Formula & Symmetry & System & Theory & Remark & Result \\
\hline
CuCNSe & No. 160 & - & vdW-DF-cx & - & lowest optical phonon at the zone centre (negative if imaginary) 110.5 cm⁻¹ \\
CdZnSc4O8 (cadmium zinc scandium oxide) & No. 216 & - & DFT (PBEsol) & - & lowest optical phonon at the zone centre (negative if imaginary) 116.3 cm⁻¹; mean electronic relative permittivity 4.580; mean lattice thermal conductivity at 300 K 8.770 W/(m K); mean lattice thermal conductivity at 300 K with a single isotope of each element 8.860 W/(m K); long-wavelength refractive index (mean over directions) 2.140; birefringence (extraordinary less ordinary index) 0.000 \\
ZrMo2N (zirconium molybdenum nitride) & No. 129 & lattice parameters set to ZrNb2N values & PET-OMAD-S (machine-learned potential) & - & lowest optical phonon at the zone centre (negative if imaginary) 89.68 cm⁻¹ \\
Sc2AsBi & No. 194 & under 1.5 GPa & DFT (PBEsol) & - & lowest optical phonon at the zone centre (negative if imaginary) 60.13 cm⁻¹ \\
Zn2HfTiO6 & R3 & - & r2SCAN meta-GGA & - & lowest optical phonon at the zone centre (negative if imaginary) 102.3 cm⁻¹ \\
Sr3Al2As4 & C2/c & -0.75% biaxial strain in the (100) plane & DFT (PBEsol) & - & lowest optical phonon at the zone centre (negative if imaginary) 55.22 cm⁻¹ \\
BaMgTe2 (barium magnesium telluride) & No. 63 & - & SevenNet-l3i5 (machine-learned potential) & - & lowest optical phonon at the zone centre (negative if imaginary) -37.47 cm⁻¹ \\
MoGe2C3 & No. 156 & - & HSE06 hybrid DFT & - & lowest optical phonon at the zone centre (negative if imaginary) 102.1 cm⁻¹ \\
Ti-Co compound Ti2Co & No. 139 & under 4 GPa & DFT (PBEsol) & - & lowest optical phonon at the zone centre (negative if imaginary) 197.2 cm⁻¹ \\
Ru-Pt compound RuPt3 & No. 65 & - & PET-MAD-S 1.6 (machine-learned potential) & - & lowest optical phonon at the zone centre (negative if imaginary) 87.80 cm⁻¹ \\
MgZr3 & I4/mmm & +1.5% biaxial strain in the (001) plane & r2SCAN meta-GGA & - & lowest optical phonon at the zone centre (negative if imaginary) 109.6 cm⁻¹ \\
RbCaH2F & No. 123 & [100] axis strained uniaxially by +0.8% & N12 & - & lowest optical phonon at the zone centre (negative if imaginary) 63.38 cm⁻¹; mean electronic relative permittivity 2.744; long-wavelength refractive index (mean over directions) 1.657 \\
Y-Sc-Rh compound YSc2Rh3 & No. 123 & - & PET-OMAD-S (machine-learned potential) & - & lowest optical phonon at the zone centre (negative if imaginary) 80.40 cm⁻¹ \\
Zn2SSe & No. 115 & - & DFT (PBEsol) & doubtful: the pseudopotential, basis or grid may have caused an error & lowest optical phonon at the zone centre (negative if imaginary) 51.21 cm⁻¹ \\
V-Ni-Ag compound VNi2Ag & No. 123 & - & DFT (PBEsol) & - & lowest optical phonon at the zone centre (negative if imaginary) 110.9 cm⁻¹ \\
Al4AsS3 & No. 139 & [001] axis strained uniaxially by +1.2% & HSE06 hybrid DFT & - & lowest optical phonon at the zone centre (negative if imaginary) -30.64 cm⁻¹ \\
CsPdBr3 & C2/m & - & r2SCAN meta-GGA & - & lowest optical phonon at the zone centre (negative if imaginary) 23.75 cm⁻¹; mean electronic relative permittivity 3.533; long-wavelength refractive index (mean over directions) 1.880 \\
LaScCu2O4 (lanthanum scandium copper oxide) & No. 164 & - & DFT (PBEsol) & - & lowest optical phonon at the zone centre (negative if imaginary) 35.68 cm⁻¹; mean electronic relative permittivity 5.656; long-wavelength refractive index (mean over directions) 2.378; birefringence (extraordinary less ordinary index) -0.117 \\
Mg2CdHgTe4 (magnesium cadmium mercury telluride) & No. 156 & under biaxial strain of -1% in the (0001) plane & SevenNet-l3i5+D3(BJ) (machine-learned potential) & - & lowest optical phonon at the zone centre (negative if imaginary) 17.16 cm⁻¹ \\
Cr-Cu compound CrCu5 & No. 65 & - & r2SCAN meta-GGA & not the ground state & lowest optical phonon at the zone centre (negative if imaginary) 149.9 cm⁻¹ \\
W2ZrTiN4 & P3m1 & - & PET-OMAD-S (machine-learned potential) & - & lowest optical phonon at the zone centre (negative if imaginary) 83.01 cm⁻¹ \\
NbV2Si6 (niobium vanadium silicide) & No. 21 & - & r2SCAN meta-GGA & - & lowest optical phonon at the zone centre (negative if imaginary) 154.6 cm⁻¹ \\
Hf-Cd compound Hf5Cd & No. 123 & +2% [100] uniaxial strain, lateral dimensions fixed & SevenNet-l3i5 (machine-learned potential) & - & lowest optical phonon at the zone centre (negative if imaginary) 37.91 cm⁻¹ \\
Nb-Ni compound Nb2Ni & No. 140 & under biaxial strain of +0.8% in the (100) plane & HSE06 hybrid DFT & - & lowest optical phonon at the zone centre (negative if imaginary) 18.20 cm⁻¹ \\